Calculations on Cu at the Σ9 (221)[1-10] symmetric tilt grain boundary in fcc Ir (substituting for Ir, 2.25 solute atoms per nm²) with PBEsol+SOC + Landauer transport (remark: the same calculation in r2SCAN missed its lab check on pure metals' clean boundaries; may not be converged) yield a solute-induced increase in specific grain boundary resistance of 0.034 fΩ m², a resistance–area product (RA) of 0.706 fΩ m², a 1 − T̄ (T̄ = mean electron transmission probability) of 56.9 % and a G/A (Landauer) of 0.8063 ×10¹⁵ S/m².